Simulation summary

crystal; symmetry; system; functional; remark; result
Ni2Si; Pnma; neutral Ni vacancy, the lowest of the inequivalent Ni sites, removed Ni referred to the pure element; PBEsol on rescaled r2SCAN geometries; not checked against measurements; E_form 1.28 eV
diamond cubic Si; Fd-3m; C on Si's site next to N on Si's site, charge 0, spin 1/2, about C3v symmetry, nucleus: Si with 4 Si at 2.35 to 2.36 Å, 5.54 Å from the atom with the most spin, mean of 3 alike; DD-PBE0 on HSE06 geometries; sensitive to the k-mesh; atomic spin population (Voronoi partitioning) 0.012 electrons
AlAs (aluminum arsenide); -; Fe dopant on an Al site, neutral, 5 unpaired electrons, 1e20 defects/cm³; r2SCAN + T-matrix and Boltzmann transport; "this method missed its lab check; leaves out scattering by the defect's spin or reorientation"; "LTC at 300 K with a 20 nm boundary MFP 7.98 W/m·K; LTC at 300 K with a 100 nm boundary MFP 18.7 W/m·K; LTC at 300 K with a 1000 nm boundary MFP 37.1 W/m·K"
SiO₂ film on the Si(110) substrate; -; "Si atom (bonded to 3 O at 1.63 to 1.64 Å and 1 Si at 2.55 Å; 1.4 Å from the defect's centre; 4.5 Å into the amorphous SiO2 from the interface) at an O vacancy (charge 0; 5.5 Å into the amorphous SiO2 from the interface) in a stack"; PBEsol ΔSCF on HSE06 geometries; "atoms' shifts narrowly missed their lab check; one small model of the interface; the frozen core made Si's shifts 12% too large in test molecules; includes this model's interface dipole"; "Si 2p core-level shift relative to the mean binding energy inside defect-free Si 3.12 eV; Si 2p initial-state shift with respect to the average binding energy in the interior of the silicon without the defect 1.43 eV; contribution of final-state effects to ΔEB(Si 2p), measured from the mean EB inside the Si without the defect 1.69 eV"
the aqueous cleavage of the In-Sb bond of InCl2(H2O)-SbH2 (a cluster model of InSb) by HCl; -; 3 further explicit waters, etchant at 1 mol/L, its parts already together, a path on which the metal first binds the new group; PBE0-D3(BJ)/SMD//B3LYP-D4; "this method missed its lab check; includes the metal's uptake of water; the metal may hold too few waters"; "relative Gibbs energy of the pre-reactive complex (25 °C, separated reactants as zero) 5.4 kJ/mol; Gibbs free energy of the first transition state (In-Cl bond formation) relative to the separated reactants at 25 °C 26.4 kJ/mol; ΔG of the first intermediate (bond unbroken, new non-aqua ligand on the metal) vs. separated reactants at 25 °C -17.4 kJ/mol; G_rel of the 2nd TS (2 H transfers, T = 25 °C, zero at isolated reactants) 60.8 kJ/mol; ΔG(IM2) relative to isolated reactants (bond unbroken, new metal-bound group other than H₂O, T = 25 °C) 32.5 kJ/mol; product-complex free energy at 25 °C, referenced to the free reactants 25.9 kJ/mol"
clean Ru(0001); -; "surface Ru atom (bonded to 9 Ru, and to Al of the adsorbate; level with the adsorbate-free surface's top heavy atom; one of 2 alike) beside reacted AlMeCl2 (split into CH3AlCl (on Ru) and Cl (on Ru)), coverage 0.99 per nm²"; r2SCAN on r2SCAN+rVV10 geometries; other products may be lower; "ground-state Bader charge of Ru -0.42 e; Bader charge of Ru with the core hole (hole charge included) -0.64 e; spread of the Ru 3d5/2 initial-state shifts across like atoms (highest minus lowest) 0.07 eV"
4H-SiC; -; defect pair of a F interstitial defect and an O interstitial defect, 4H polytype, charge 0, spin 1/2, about Cs symmetry, nucleus: C with 1 O at 1.40 Å and 3 Si at 1.84 to 2.22 Å, with the most spin; r2SCAN on HSE06 geometries; this charge is never the stable one; atomic spin population (Voronoi partitioning) 0.620 electrons
V(NMe2)4 adsorbed on bare Cu(111); -; coverage 1.14 per nm², intact; r2SCAN+rVV10; -; "Q_Bader(adsorbate), net -0.04 e; ΔΦ -2.20 eV; absolute net spin population of the adsorbate from Hirshfeld analysis 1.02 μ_B"
clean (110) surface of RuAl; -; "surface Ru atom (bonded to 6 Al and 4 Ru, and to Al of the adsorbate; level with the adsorbate-free surface's top heavy atom) beside reacted AlMe2(OiPr) (split into C4H10AlO (on Al and Ru) and CH3 (on Ru)), coverage 1.00 per nm²"; RPBE ΔSCF on r2SCAN+rVV10 geometries; "its lab check passed, but had no case like this; its calibration, in a metal, may not carry over; other products may be lower"; binding energy of the Ru 3d5/2 photoemission line (zero at the Fermi level, calibrated using one measured line) 278.59 eV
gas-phase ion-pair formation e⁻ + Rh(CO)(PMe3) → Rh(PMe3)⁻ + CO⁺ + e⁻; -; -; PBE0-D3(BJ)//ωB97X-D3(BJ); not checked against measurements; thermochemical reaction threshold ΔE(0 K) 15.66 eV
the gas-phase reaction Nb(NtBu)(NEt2)3 + SiH4 → Nb(NtBu)H(NEt2)2 + SiH3(NEt2); -; -; transition-state theory on r2SCAN-D4//ωB97M-V; "not checked against measurements; the saddle lies below the separated products; a lower saddle may have been missed"; "log10(k′/s⁻¹), with k′ the pseudo-first-order rate constant at 100 Pa co-reactant and 200 °C -4.7; log10(k′/s⁻¹), with k′ the pseudo-first-order rate constant at 100 Pa co-reactant and 300 °C -3.6; log10(k′/s⁻¹), with k′ the pseudo-first-order rate constant at 100 Pa co-reactant and 400 °C -2.9"
[WO₂F₄]²⁻ dissolved in water; -; octahedral, singlet; B3LYP-D4/C-PCM with no outer waters; -; "shortest W–F bond distance 1.947 angstrom; longest W–F bond length 2.044 angstrom; W–O distance (terminal oxo) 1.754 angstrom"
a 2-atom W cluster on bare α-MoO3(010); -; lowest form found, unreacted with the surface; rev-vdW-DF2; "the same calculation in r2SCAN+rVV10 missed its lab check; a much lower form may have been missed"; "energy per atom relative to the bulk metal 1.29 eV; Eb = (E_slab + n E_atom − E_cluster/slab)/n 7.44 eV"
interstitial H in amorphous In-Ga-Zn oxide (In:Ga:Zn = 5:1:3); -; mean over O sites bonded to 1 Ga + 2 Zn; DFT-r2SCAN; "a learned potential made the glass; not checked against measurements"; energy relative to the mean O site, charge state +1 -0.09 eV
zincblende GeSi; -; Au dopant on a Ge site; r2SCAN with HSE06 band edges; "spin-orbit coupling matters here, and is left out; less sure for a partly filled d or f shell; a charge may not be stable"; "(−/2−) double acceptor level above the valence band 0.99 eV; (−/2−) double acceptor level below the conduction band 0.11 eV"
beta-Si₃N₄; P6₃/m; Sb dopant on a N site, on the N site with 3 Si neighbours at a mean 1.74 Å, net spin 0 μB at charge +2 and 1 μB at charge +1, in a metastable form at charge +2; DD-r2SCAN; "it has rearranged away from the named sites; one charge is never the lowest (negative U); such values missed their lab check"; "emission FWHM at 0 K for electron capture in charge state +2 0.57 eV; full width at half maximum of the emission band at 0 K for hole capture at charge +1 0.59 eV"
Yb-substituted GaN in the layered hexagonal phase, kept flat, with Yb at 33.3% cation-site occupancy; -; stress-free, one quasi-random Ga32Yb16N48 cell; DFT-PBEsol; not checked against measurements; energy relative to the wurtzite-type (B4) structure 218.8 meV per formula unit
amorphous InGaZnO_x (In/Ga/Zn molar ratio 2/1/1); -; "Zn atom (bonded to 4 O; 3.68 Å from the defect) at an O vacancy holding two H (charge +2; as one H on metal and a hydroxyl; the missing O was bonded to 4 In; nearest metals In at 2.0 Å, In at 2.3 Å, In at 2.4 Å, In at 2.7 Å and In at 3.6 Å)"; HSE06 on r2SCAN geometries; "such values missed their lab check; a learned potential made the glass"; ⁶⁷Zn quadrupolar coupling constant C_Q -15.5 MHz
orthorhombic SrPtIn intermetallic; Pnma; r2SCAN structure, axes b < a < c; LAK + Boltzmann transport with a constant relaxation time; "the same calculation in r2SCAN missed its lab check on Hall coefficients for a constant mean free path; so anisotropic that a polycrystal's value can lie far from the mean"; "initial slope dρ_H/dB of the ordinary Hall resistivity for B ∥ a at 295 K (negative if electron-like) 5.82 ×10⁻¹⁰ m³/C; ordinary low-field Hall coefficient RH for B ∥ b at 295 K (negative for electrons) -0.578 ×10⁻¹⁰ m³/C; low-field ordinary Hall coefficient RH at 295 K for B ∥ c 2.92 ×10⁻¹⁰ m³/C; ordinary RH at 295 K (low-field limit, directional average, negative if electron-like) 2.72 ×10⁻¹⁰ m³/C"
GaN (gallium nitride); -; defect pair of a B dopant on a Ga site and interstitial N, charge +2, spin 1/2, about Cs symmetry, nucleus: Ga with 4 N at 1.91 to 1.94 Å, 4.05 Å from the atom with the most spin; DD-PBE0 on HSE06 geometries; the isotropic part lacks core polarization; "Fermi contact term for ⁶⁹Ga 17.5 MHz; dipolar hyperfine coupling T(⁶⁹Ga) (A∥ = A_iso + 2T) 2.03 MHz"
heavily tellurium-doped InP (F-43m, 1.2×10²¹ dopant atoms/cm³ on 6.25% of the phosphorus sites); -; periodic array of neutral dopants, at the undoped r2SCAN+rVV10 lattice, no spin-orbit coupling; TASK on r2SCAN geometries; the same calculation in HSE06 missed its lab check; "shift of the absorption onset to higher energy on filling the rigid bands of the undoped host with as many electrons 0.973 eV; optical mass m_opt of the unperturbed host bands filled to the same electron concentration 0.311 mₑ; unscreened plasma energy of the undoped host in the rigid-band approximation at the same electron concentration 2.33 eV"
the gas-phase reaction GaCl2(StBu) → GaCl2(SH) + Me2C=CH2; -; -; CCSD(T)//PBE0-D3(BJ); not checked against measurements; ΔrH(298 K) 77.6 kJ/mol
wurtzite GaN with Sc on 50% of the cation sites, with the dopants filling whole columns along c; -; stress-free, Ga24Sc24N48 cell, single domain; r2SCAN+rVV10; not checked against measurements; "elastic stiffness C11 268 GPa; elastic stiffness C12 150 GPa; elastic stiffness C13 131 GPa; elastic stiffness C33 177 GPa; elastic stiffness C44 80 GPa"
two-atom system of uncharged N and Lu in free space; -; lowest electronic state found, classical scattering by the repulsive part of the potential, by centre-of-mass energy; scalar-relativistic CCSD(T); "not checked against measurements; less sure, as one determinant describes the pair poorly"; "σm at 100 eV 2.59 Å²; σm at 300 eV 1.62 Å²; σm at 1000 eV 0.833 Å²; σm at 3000 eV 0.398 Å²"